[MACE-MPA-0 (machine-learned potential)] TaNbN (No. 164): elastic constant C44 = 47.66 GPa, Poisson's ratio (Hill average) = 0.381, longitudinal speed of sound in a polycrystal = 5.621 km/s, transverse speed of sound in a polycrystal = 2.462 km/s, elastic Debye temperature = 348.7 K
[r2SCAN] Ti₂PdZn(100) slab (No. 139), film thickness 3.8 Å: mean distance to the nearest neighbour = 2.585 Å, distance between the film's outermost nuclei = 2.303 Å, shortest distance between two atoms = 2.556 Å
[r2SCAN] Zr2O (P-31m), neutral H interstitial, 27-atom cell: density of states within about 0.4 eV of the Fermi level = 0.368 states/eV per atom
[PBEsol] VNbO₄ (No. 13), F incorporated on the O sublattice (F_O) (next to 2 Nb and 1 V), on 1 of 16 sublattice sites: substitution energy = -0.08 eV
[r2SCAN] ZrRh (No. 63): formation energy = -0.88 eV/atom
[MS-PBEl] Cd4Au4InSn3 (P-43m) (remark: doubtful): energy of mixing from CdAuSn and CdAuIn in the F-43m structure = 0.309 meV/atom
[PBEsol] Pd₃S₈ (No. 148), N incorporated on the S sublattice (NS) (4-fold site), on 1 of 24 sublattice sites: density of states within about 0.4 eV of the Fermi level = 0.433 states/eV per atom
[r2SCAN+rVV10] Y₂RhGa₃(101̄0) slab (No. 194), film thickness 9.4 Å: work function = 3.14 eV
[PBEsol+D3(BJ)+U+SOC] GdSnO (No. 129): largest spin moment on one atom = 6.823 μB, largest orbital moment on one atom, in size = 0.008 μB
[HISS] NpS₂(001) slab (No. 129), film thickness 14.9 Å: net magnetic moment = 1.29 μB/atom
[HSE06] Ba2MgB2O6 (R-3m), Zn substituting for B, 1 in 8: theoretical widest gap near the Fermi level = 5.581 eV, theoretical gap between filled and empty levels = 0.000 eV, net spin moment of the cell = 1 μB, largest spin moment on one atom = 0.217 μB
[GAM] Y₈Si₅As (No. 82), neutral missing Si atom (VSi) (site 2 of 2), calculated in a cell of 28 atoms: density of states within about 0.4 eV of the Fermi level = 0.710 states/eV per atom
[PBEsol] Ca₂PtGe₂ (No. 12), neutral missing Ge atom (VGe) (4-fold site), calculated in a cell of 30 atoms: density of states within about 0.4 eV of the Fermi level = 0.448 states/eV per atom
[HSE06] HfTaGaC(112̄0) slab (No. 164), film thickness 7.9 Å: theoretical band gap = 0.00 eV
[PET-MAD-S 1.6 (machine-learned potential)] CsAlTe2 (C2/c): bulk modulus = 12 GPa
[HSE06] SrLaNiO₄ (No. 107), Co incorporated on the Ni sublattice (CoNi), on 1 of 5 sublattice sites: net spin moment of the cell = 4 μB, largest spin moment on one atom = 1.181 μB